Computed values

crystal; system; method; remark; result
BaZr0.25Sn0.75O3/SrSnO3 on BaZr0.25Sn0.75O3(001); -; a dielectric-dependent hybrid with spin–orbit coupling; this method failed a lab check: barrier for electrons; electron barrier from the first layer into the second -0.884 eV
Si(111)/Er3Si5(0001) heterointerface with C atoms occupying Si sites; impurity sheet density 1.3×10¹⁴ cm⁻²; HSE06; "another sort of site lies lower; an idealized interface; the same calculation in r2SCAN failed its lab check"; "electron barrier 0.21 eV; hole barrier 0.94 eV"
tetragonal AgAuF4(112) with an orthorhombic NiGe(101) overlayer; -; r²SCAN+rVV10; -; "shortest distance across 1.80 Å; interface dipole -1.61 eV"
Zn0.625Mg0.375S0.5Se0.5/GaAs on GaAs(110); -; HSE06 with spin–orbit coupling; this method failed a lab check: barrier for electrons; electron barrier from the first layer into the second -0.139 eV
hexagonal CdSe(10-10) with a TiSi2(010) [Fddd] overlayer; -; r²SCAN+rVV10; this method failed a lab check: work of separation; work of separation 0.94 J/m²
Ir3Ti on amorphous Al2O3; -; r2SCAN; a learned potential made the glass; "work function of the parted electrode 4.296 eV; unrelaxed work of separation 1.937 J/m²"
tetragonal HfGeO4(001) with a cubic LiZn(100) overlayer; -; r²SCAN+rVV10; this method failed a lab check: work of separation; work of separation 1.14 J/m²
Au(111) on Sb2O3(100) (valentinite structure); -; r²SCAN+rVV10; -; spacing 2.42 Å
Si(001)–CoSi interface, with segregated Ge; -; r²SCAN with HSE06 band edges; this method failed its lab check; "electron barrier 0.65 eV; hole barrier 0.47 eV"
F-43m AlP(110) on F-43m CuBr(110); -; r²SCAN+rVV10 with dielectric-dependent hybrid r²SCAN band edges; not checked against measurements; "valence offset (film less substrate) -0.05 eV; conduction offset (film less substrate) -0.18 eV"
N-terminated diamond(110)–RhIn interface; -; r²SCAN with HSE06 band edges; this method failed its lab check; "electron barrier 3.09 eV; hole barrier 2.21 eV"
monoclinic Y2SiO5(10-1) with a monoclinic HgCdO2(100) overlayer; -; r²SCAN+rVV10; -; "work of separation 1.18 J/m²; shortest distance across 2.18 Å; interface dipole 0.32 eV"